Computed values

Crystal & Symmetry & Case & Theory & Remark & Result \\
\hline
Si0.5Ge0.5(100)-(2×1), with one H on each dimer atom & - & recoil ejection of SiH from the surface, kick along the outward normal to the group SiH as a whole, which has 2 Si-Si and 1 Si-Ge bonds to the surface and whose Si lies 1.54 Å below the highest atom, 1.22 nm² cell at 0 K & r2SCAN molecular dynamics & not checked against measurements; a weaker kick sends it skimming sideways, and might free it in the end & recoil energy at the ejection threshold 9.28 eV; minimum recoil energy for ejection over the removal energy at frozen geometry 1.34 \\
magnesia & - & Ni incorporated on the Mg sublattice (Ni$_\text{Mg}$), q = +2 & r2SCAN & such values missed their lab check & initial-state E$_B$(defective) − E$_B$(pristine) for O 1s, averaged over 6 atoms 1.9 Å from the defect center 2.04 eV \\
vapor-phase ligand metathesis of Al(CH$_3$)$_2$Cl with SnCl$_4$ giving Al(CH$_3$)Cl$_2$ and Sn(CH$_3$)Cl$_3$ & - & - & ωB97X-D3(BJ) & - & d(Al-C) for the reacting bond of reactant 1 1.94 Å; Al-C Mayer BO (reacting bond, reactant 1) 1.10; atomic charge of Al in the first reactant from Hirshfeld population analysis 0.58 e; r(Sn-Cl) for the reacting bond of reactant 2 2.28 Å; MBO of the reacting Sn–Cl bond in reactant 2 1.04; q$_{Hirshfeld}$(Sn) in reactant 2 0.56 e \\
gas-phase ligand exchange TiHCpCl2 + SiH4 → TiH2CpCl + SiH3Cl & - & - & ωB97X-D3(BJ) & - & d(Ti-Cl) for the reacting bond of reactant 1 2.21 Å; Ti-Cl Mayer BO (reacting bond, reactant 1) 1.11; atomic charge of Ti in the first reactant from Hirshfeld population analysis 0.33 e; r(Si-H) for the reacting bond of reactant 2 1.48 Å; MBO of the reacting Si–H bond in reactant 2 0.96; q$_{Hirshfeld}$(Si) in reactant 2 0.29 e \\
inward diffusion of O at the Al/Rh-terminated RhAl(110) surface & - & 1.3 O atoms/nm², from its most stable site up to 2.15 Å deep to that 2.15 to 4.3 Å deep & BEEF-vdW + harmonic transition-state theory on rescaled rev-vdW-DF2 geometries and vibrations & not checked against measurements & log10 k (k in s⁻¹) at 200 °C 8.6; log10 k (k in s⁻¹) at 300 °C 9.3; log10 k (k in s⁻¹) at 400 °C 9.8 \\
reactant complex (RC) of MoO$_2$F$_2$ + CH$_3$CH(CH$_3$)OH → MoO$_2$(CH$_3$CH(CH$_3$)O)F + HF, a gas-phase protolysis & - & spin singlet & ωB97X-D3(BJ) & - & molar entropy at 298 K and 1 bar referenced to the isolated reactants -173.9 J/(mol K); Hirshfeld charge of the first reactant fragment -0.23 e \\
4H-carborundum & P6$_3$mc & N-O pair (N$_\text{C}$–O$_\text{C}$), hexagonal and quasi-cubic C sites, net spin 1 μB at charge 0 and 0 μB at charge -1, metastable configuration at charge -1 & r2SCAN & one charge is never the lowest (negative U); one charge would lose its carrier to a band; this method missed its lab check & (-1/0) level relative to the valence band maximum 2.69 eV; (-1/0) level's depth below the conduction band minimum -0.09 eV \\
parallel bilayer of boron phosphide midway between Ab Bc and Ab Ca stacking & - & site order: bottom to top, uppercase = anion & rev-vdW-DF2 & not checked against measurements & energy relative to Ab Bc stacking 10.54 meV per unit cell; vertical separation between the closest atomic planes of neighboring layers 3.703 Å \\
a parallel bilayer of WSi2N4 in AbBcBbA BcCaCcB stacking & - & under a vertical pressure of 1 GPa, sites lettered from the bottom, anions in capitals & optB86b-vdW & not checked against measurements & VBM relative to the vacuum level above -5.106 eV; conduction-band minimum (CBM) measured from the upper-surface vacuum level -3.224 eV \\
clean (10$\bar{1}$0) facet of AlN & - & ordered monolayer of the phosphonic acid C6H7O3P (R-PO(OH)2 → RPO3H* + H*, R = phenyl, H* on a surface anion), coverage 3.24 molecules nm⁻², 1 per surface cell & optB88-vdW on rev-vdW-DF2 geometries & not checked against measurements; protons moved, so the layer isn't quite the equation's product & energy of reaction per attached molecule starting from the unfunctionalised substrate and the gas (negative if downhill) -7.08 eV \\
surface reaction Ru(acac)3(ads) → Ru(acac)2(ads) + acac(ads) on Ru(10$\bar{1}$5) at an initial H coverage of 8.9 nm⁻² & - & 1.69 nm² cell, acac: acetylacetonate & r2SCAN+rVV10//rev-vdW-DF2 & the same calculation in rev-vdW-DF2 missed its lab check on clean surfaces' barriers & forward activation barrier from the adsorbed reactant 0.38 eV; E$_{TS}$ − E(gas-phase reactant) -4.01 eV; change in apparent activation energy relative to the clean surface, both measured from the gas phase 1.74 eV \\
indium zinc oxide (amorphous, 2 In per 1 Zn) & - & In atom (with a share of the trapped electrons; neighbours O at 2.15, 2.23, 2.25 and 2.37 Å; nearest metal In at 3.02 Å; 3.83 Å from the defect) at interstitial H (charge -1; as a hydroxyl; nearest metals In at 2.6 Å, In at 2.8 Å, In at 2.8 Å, In at 2.8 Å and In at 3.2 Å) & r2SCAN ΔSCF & not checked against measurements; a learned potential made the glass; it may ionize in a larger cell; metals trap two of the electrons, and in HSE06 such forms are almost never as stable as charge +1; includes a lasting rearrangement of the glass; without the cell's charged background, about 0.2 eV higher per unit of positive charge & In 3d XPS binding energy shift vs. the mean over In atoms in the defect-free film -0.03 eV \\
sapphire (aluminium oxide) & - & Ca-H pair (Ca$_\text{Al}$–H$_\text{i}$), charge +2, spin 1, about C1 symmetry, nucleus: O with 3 Al at 1.86 to 1.94 Å and 1 Ca at 2.15 Å, 2.15 Å from the atom with the most spin & HSE06 & - & smallest-magnitude principal value of the ¹⁷O hyperfine tensor 0.00 MHz; ¹⁷O principal hyperfine coupling constant (middle by magnitude) 0.23 MHz; principal component of A(¹⁷O) with the largest absolute value -98.3 MHz; core-polarization contribution to the ¹⁷O isotropic hyperfine coupling constant 27.3 MHz \\
bare Rh(111) surface & - & etch step CCl4(g) → CCl3 (on 2 Rh) + Cl (on 3 Rh), where the CCl3 is held only through its Cl, with no bond from its C to the surface (CCl4 breaking its C-Cl bond), periodic surface cell, 0.99 nm² in area & r2SCAN+rVV10 & not checked against measurements; a far lower form of the product probably exists; r2SCAN+rVV10's magnetism here may be an artefact & E(product) − E(separated reactants) -1.79 eV \\
interstitial H in amorphous In-Sn oxide (In:Sn = 5:1) & - & 155-atom sample no. 6 & HSE06 (relaxed in HSE06) + transition-state theory with r2SCAN prefactors & a learned potential made the glass; the activation energy is too high, to judge by measurements on In-Ga-Zn oxides & activation energy for defect diffusion (charge +1, 100–400 °C) 1.17 eV; log10 of the pre-exponential factor of the diffusion coefficient in cm²/s, q = +1, from 100 to 400 °C -1.1 \\
gaseous MoSCl & - & name: chlorosulfidomolybdenum & binary-encounter-Bethe (BEB) theory on G0W0 levels//ωB97X-D3(BJ) & not checked against measurements & total cross section for ionization by electron impact at 10 eV 0.161 Å²; total cross section for ionization by electron impact at 12 eV 0.985 Å²; total cross section for ionization by electron impact at 15 eV 3.23 Å²; total cross section for ionization by electron impact at 20 eV 6.40 Å²; total cross section for ionization by electron impact at 30 eV 10.2 Å²; total cross section for ionization by electron impact at 50 eV 12.7 Å² \\
Bi$_3$SbTe$_6$ & R$\bar{3}$m & B in an interstitial position (B$_\text{i}$), chemically ordered alloy & r2SCAN+rVV10 with HSE06 band edges + a hydrogenic model with r2SCAN's band mass & a lower state may be missing; spin-orbit coupling matters here, and is left out; this method missed its lab check & (0/+1) level relative to the valence band maximum 0.70 eV; (0/+1) level's depth below the conduction band minimum 0.00 eV \\
an O vacancy with added NH near the interface of amorphous HfO2 on amorphous In2O3 & - & 0.6 Å into the amorphous In2O3 from interface 1 & r2SCAN & one site in one model; the glass itself may hold the carrier; the passivant doesn't stay bonded at the defect; the defect moves or rebonds away from this site; includes a wider rearrangement of the stack; the same calculation in HSE06 missed its lab check & (+6/+5) charge transition level above the VBM of amorphous In$_2$O$_3$ 0.35 eV; (+5/+2) charge transition level above the VBM of amorphous In$_2$O$_3$ 0.69 eV \\
V_O–F pair near the monoclinic HfO$_2$(001)/amorphous SiO$_2$ heterointerface & - & 6.2 Å into the a-SiO$_2$ from interface 1 & r2SCAN & one site in one model; not checked against measurements & binding energy (positive if bound) relative to interstitial F 4.7 Å into the amorphous SiO2 (Fermi level at mid-gap of monoclinic HfO2) 2.53 eV; binding energy (positive if bound) relative to interstitial F 4.7 Å into the amorphous SiO2 (Fermi level at the CBM of monoclinic HfO2) -0.32 eV \\
F ingress at the Si-terminated (110) face of Mo$_3$Si & - & most weakly bound F adatom at a coverage of 10.3 atoms/nm² (7 per cell), the rest remaining adsorbed, from its most stable surface site to its most stable subsurface site within 2.15 Å of the surface & r2SCAN+rVV10 + harmonic transition-state theory on rescaled rev-vdW-DF2 geometries and vibrations & not checked against measurements; metastable, as a structure with another adatom moved lies lower; the saddle leads to a state with another adatom moved & log10 k (k in s⁻¹) at 200 °C -43.3; log10 k (k in s⁻¹) at 300 °C -33.6; log10 k (k in s⁻¹) at 400 °C -26.8 \\
m-zirconium oxide & - & Al-Y pair (Al$_\text{Zr}$–Y$_\text{Zr}$), charge state -1, total spin 1/2, approximate point group C1 & PBEsol on HSE06 geometries & this charge is never the stable one & net spin magnetization summed over all Al sites 0.00 electrons; net spin magnetization summed over all O sites 1.01 electrons; net spin magnetization summed over all Y sites 0.01 electrons; net spin magnetization summed over all Zr sites -0.01 electrons \\
amorphous Nb2O5 & - & one triplet O2 molecule, at one cell's lowest site, centred 2.83 Å from the nearest atom of the undisturbed glass, closest contact O to Nb 2.82 Å, at rest & r2SCAN+rVV10 & a learned potential made the glass; the search can miss sites where the gas takes an electron or reacts & net Bader charge on the molecule -0.01 e; spin population on the molecule normalised to that of the free molecule 0.98; intramolecular bond distance 1.223 Å; maximum displacement d$_{max}$ of any glass atom 0.07 Å; strain energy of the glass network 0.02 eV \\
gallium(III) nitride & - & Al-Be pair (Al$_\text{Ga}$–Be$_\text{i}$), defect charge +2, Cs point symmetry & PBEsol at r2SCAN's lattice & further local modes may be missing & ⟨d(Be–N)⟩ over 3 N neighbors of the defect Be 1.684 Å; ⟨d(Al–N)⟩ over 2 N neighbors of the defect Al 1.853 Å \\
reaction Al(CH3CH(CH2)CH3)3* → Al(CH3CH(CH2)CH3)2* + CH3CH(CH2)CH3* on Al/Sc-terminated Al3Sc(111) precovered with 2.5 CH3CH(CH2)CH3 per nm² & - & slab area 2.03 × 10⁻¹⁴ cm² per cell & r2SCAN+rVV10//rev-vdW-DF2 & the same calculation in rev-vdW-DF2 missed its lab check on clean surfaces' barriers; any barrier to entering the layer is left out & E$_{TS}$ − E(gas-phase reactant) -0.97 eV \\